First-principles data

## CoNiCu3 (I4mm)
LDA results
net moment: 0.0 μB per atom

## AgSbS2 (Pnma), (100) surface, 9.3 Å film
optPBE-vdW results
remark: doubtful: it includes the strain energy of another functional's geometry
surface energy: 0.4 J/m²

## CaMoSiO5 (C2/c), Bi on the Si site (Bi(Si)), 1 in 4
SCAN+rVV10 results
remark: doubtful: it includes the strain energy of another functional's geometry
substitution energy: 7.4 eV

## Y4SnC2Bi (P-6m2)
MACE-MPA-0 (machine-learned potential) results
shear modulus (Hill average): 39.75 GPa
Young's modulus (Hill average): 101.1 GPa
elastic constant C11: 136.8 GPa
elastic constant C12: 61.33 GPa
elastic constant C13: 36.26 GPa
elastic constant C33: 127.7 GPa

## (1 0 0) IrBiS surface (Pca2_1), 12.3 Å film
HSE06 results
ionization potential: 4.9 eV

## (1 0 0) LaNiGeN surface (P4/nmm), 5.7 Å film
LDA results
work function: 3.3 eV

## (1 0 0) NaHgPS4 surface (I-4), 6.3 Å film
LDA results
ionization potential: 5.7 eV

## Ba5V5O14 (P-3m1)
r2SCAN results
density of states within about 0.4 eV of the Fermi level: 0.263 states/eV per atom
spin polarisation near the Fermi level: 96.64 %
largest spin moment on one atom: 1.769 μB

## Ca2Cu4ZnGe3 (P-4m2), neutral C interstitial, 30-atom cell
TM results
density of states within about 0.4 eV of the Fermi level: 0.373 states/eV per atom

## Ru2B3 (P63/mmc), Ni substituting for Ru, 1 in 16
BEEF-vdW results
density of states within about 0.4 eV of the Fermi level: 0.249 states/eV per atom

## ScO (scandium monoxide) (R-3m), (11-20) surface plane, 8.2 Å film
r2SCAN+D3(BJ)-ATM results
surface energy: 1.4 J/m²

## Mg3BN3 (magnesium boron nitride) (P6_3/m), neutral Mg vacancy (V(Mg)), 28-atom cell
HSE06 results
theoretical widest gap near the Fermi level: 3.192 eV
theoretical gap between filled and empty levels: 3.192 eV

## Pd2Cu2Sn (C2/m), Zn on the Pd site (Zn(Pd)), 1 in 12
r2SCAN results
lattice constant a: 8.033 Å
lattice constant b: 4.071 Å
lattice constant c: 5.728 Å
mean distance from the doped site to its 12 nearest neighbours: 2.772 Å
change in volume per atom: 0.009 %

## Hf3Ir (Pm-3n)
PBEsol results
volume: 19 Å³ per atom

## (0 0 1) CeScSi surface (I4/mmm), 7.8 Å film
PBEsol+SOC results
work function: 2.4 eV

## RbAuZnS2 (C2/m)
r2SCAN results
lattice constant a: 6.075 Å
lattice constant b: 13.11 Å
lattice constant c: 6.336 Å

## (10-10) Nb4V2C3 surface (P31m), 13.7 Å film
HISS results
density of states within about 0.2 eV of the Fermi level: 0.369 states/eV per atom

## MoCo5 (P-62m)
LDA results
density of states within about 0.2 eV of the Fermi level: 1.259 states/eV per atom
spin polarisation near the Fermi level: -18.23 %
largest spin moment on one atom: 0.799 μB

## NbRhCo4 (F-43m), Fe on the Co site (Fe(Co)), 1 in 16
r2SCAN results
lattice constant a: 6.679 Å
mean distance from the doped site to its 6 nearest neighbours: 2.365 Å
change in volume per atom: 0.277 %

## ZrTi5C6 (P4/mmm), neutral Ti vacancy (site 2 of 3), 48-atom cell, from the pure elements
HSE06 results
remark: doubtful: it includes the strain energy of another functional's geometry
defect formation energy: 10.1 eV

## CsZnAs (P-6m2), neutral Zn vacancy (V(Zn)), 36-atom cell
HSE06 results
theoretical gap between filled and empty levels: 0.229 eV
largest spin moment on one atom: 0.231 μB

## ZrTi4S10 (P-3m1), As on the S site (As(S)) (site 3 of 5), 1 in 30
r2SCAN+D3(BJ) results
lattice constant a: 3.469 Å
lattice constant c: 28.31 Å
mean distance from the doped site to its 3 nearest neighbours: 2.557 Å
change in volume per atom: -0.666 %

## TiRh3 (Pm-3m), Mn on the Ti site (Mn(Ti)), 1 in 8
r2SCAN results
density of states within about 0.4 eV of the Fermi level: 0.856 states/eV per atom
spin polarisation near the Fermi level: 4.88 %
net spin moment of the cell: 2.571 μB
largest spin moment on one atom: 3.844 μB

## (1 0 0) TaNbSn surface (I4mm), 12.3 Å film
r2SCAN+SOC results
work function: 3.9 eV

## ScSCl (Pmmn)
HSE06+D3(BJ) results
theoretical widest gap near the Fermi level: 3.072 eV
theoretical gap between filled and empty levels: 3.072 eV

## B2 PdCu (Pm-3m), Ru substituting for Cu, 1 in 16
PBEsol results
substitution energy: 1.4 eV

## orthorhombic perovskite zinc metagermanate, Cd on the Zn site (Cd(Zn)), 1 in 8
SOGGA11 results
substitution energy: 0.8 eV

## ScNiAl (P31m), Ge substituting for Al, 1 in 9
r2SCAN results
substitution energy: -0.5 eV

## (11-20) LaPdAuIn surface (R3m), 7.1 Å film
r2SCAN results
mean distance to the nearest neighbour: 2.846 Å
distance between the film's outermost nuclei: 5.079 Å
shortest distance between two atoms: 2.759 Å

## Sm2CrMoO8 (I-4m2)
HSE12s results
net moment: 1.0 μB per atom

## PtPd12Bi3 (P4/mmm), neutral Pt antisite on the Pd site (Pt(Pd)) (site 2 of 5), 32-atom cell, from the pure elements
MS-B86bl results
remark: doubtful: it includes the strain energy of another functional's geometry
defect formation energy: 0.3 eV

## Ca2CrNbO6 (P21/c)
HSE06 results
remark: not the ground state
theoretical widest gap near the Fermi level: 3.518 eV
theoretical gap between filled and empty levels: 3.518 eV
largest spin moment on one atom: 2.571 μB